According to PBEsol ΔSCF on r2SCAN+rVV10 geometries, a surface Ru atom (bonded to 9 Ru, and to Br of the adsorbate; level with the adsorbate-free surface's top heavy atom; one of 3 alike) beside adsorbed atomic Br on clean Ru(0001) surface (adsorbate coverage of 0.99 per nm²) has a core-level Ru 3d5/2 binding energy (from the Fermi level, calibrated to one measured line) of 279.75 eV and a core-level Ru 3d5/2 binding-energy shift (relative to the substrate's own line) of -0.25 eV.
According to RPBE ΔSCF on r2SCAN+rVV10 geometries, a surface Ru atom (bonded to H, 6 Al and 4 Ru, and to Si of the adsorbate; 0.1 Å above the adsorbate-free surface's top heavy atom; one of 2 alike) beside reacted SiH2Cl2 (split into ClSi (on Ru), 2 × H (on Ru) and Cl (on Al and Ru)) on bare RuAl (110) substrate (adsorbate coverage of 1.00 per nm²) (remark: its lab check passed, but had no case like this; its calibration, in a metal, may not carry over; other products may be lower) has a core-level Ru 3d5/2 binding energy (from the Fermi level, calibrated to one measured line) of 279.04 eV.